Computed values

atomic I adsorbed on Ru(0001) precovered with 1.9 chd per nm², 1.59 nm² cell, chd: 1,3-cyclohexadiene by RPBE//rev-vdW-DF2 (remark: the same calculation in rev-vdW-DF2 missed its lab check on clean surfaces; the clean surface's cell may differ in width) -> shift in adsorption energy vs. the clean surface (positive if weaker) 0.25 eV
Ni(dmap)2 adsorbed on Ni/Si-terminated NiSi(111) precovered with 10.4 O per nm², 1.54 nm² cell, dmap: 1-dimethylamino-2-propoxide by rev-vdW-DF2 (remark: this method missed its lab check on clean surfaces; the surface itself rearranges; the layer rearranges into a lower form than its reference; an adsorbed state may be short-lived; the layer has a lower arrangement that the search missed; may include a further rebuilding of the surface; the clean surface was searched harder than the layer; it binds differently on the clean surface) -> shift in adsorption energy vs. the clean surface (positive if weaker) 1.55 eV
Ir(Me-amd)(CO)2 adsorbed on Ir(111) precovered with 7.4 Si per nm², 1.61 nm² cell, Me-amd: N,N'-dimethylacetamidinate by RPBE//rev-vdW-DF2 (remark: the same calculation in rev-vdW-DF2 missed its lab check on clean surfaces; the surface itself rearranges; it binds differently on the clean surface) -> shift in adsorption energy vs. the clean surface (positive if weaker) 0.10 eV
MoCp2Cl2 adsorbed on Mo(110) precovered with 9.1 NH per nm², A = 1.75 nm² by RPBE//rev-vdW-DF2 (remark: the same calculation in rev-vdW-DF2 missed its lab check on clean surfaces; the layer rearranges into a higher form than its reference, and a lower one may exist; an adsorbed state may be short-lived; it may split as it lands; the layer has a lower arrangement that the search missed; it binds differently on the clean surface) -> shift in adsorption energy vs. the clean surface (positive if weaker) 1.27 eV
RhCl(CO)$_{2}$ on Rh(211) with 7.5 preadsorbed O atoms per nm², A = 1.07 nm² by optB88-vdW//rev-vdW-DF2 (remark: the same calculation in rev-vdW-DF2 missed its lab check on clean surfaces; the layer rearranges into a higher form than its reference, and a lower one may exist; an adsorbed state may be short-lived; it may split as it lands) -> shift in adsorption energy vs. the clean surface (positive if weaker) 1.54 eV
Co(Me-amd)2 adsorbed on Si-terminated CoSi2(111) precovered with 6.1 I per nm², 1.49 nm² cell, Me-amd: N,N'-dimethylacetamidinate by RPBE//rev-vdW-DF2 (remark: the same calculation in rev-vdW-DF2 missed its lab check on clean surfaces; an adsorbed state may be short-lived; the search may have missed a lower arrangement of the layer; it binds differently on the clean surface) -> shift in adsorption energy vs. the clean surface (positive if weaker) 1.95 eV